| Crystal | Symmetry | Method | Mean atomic volume [A^3/atom] |
|---|---|---|---|
| HfPdAgSn | F-43m | MS-PBEl | 18.2 |